Computed values

crystal	case	method	remark	electric quadrupole coupling constant C_Q of the O-17 nucleus [MHz]	asymmetry parameter η of the electric field gradient tensor
InGaZnO4 with an amorphous structure	O atom (bonded to 2 In and 2 Zn; 3.98 Å from the defect) at an O vacancy (charge +2; the missing O was bonded to 2 In and 2 Zn; nearest metals Zn at 2.2 Å, In at 2.4 Å, In at 2.4 Å, Ga at 3.0 Å and Zn at 3.5 Å)	r2SCAN	such values missed their lab check; a learned potential made the glass; includes a lasting rearrangement of the glass	-2.35	0.25